DFT results

* barium titanium oxide Ba3TiO5 (I4/mcm): r²SCAN (remark: has imaginary modes) high-frequency dielectric constant ε∞ 3.90, real part of the refractive index 1.98, Δn 0.021, below-gap reflectance 0.107, electronic polarisability 18.6 Å³ per formula unit, maximum polar-mode LO frequency ωLO 797 cm-1
* platinum selenide PtSe2 (R-3m): r2SCAN and r2SCAN+rVV10 high-frequency dielectric constant ε∞ 17.8, ionic contribution to the dielectric constant 0.95, real part of the refractive index 4.22, Δn 1.041, below-gap reflectance 0.380, electronic polarisability 13.4 Å³ per formula unit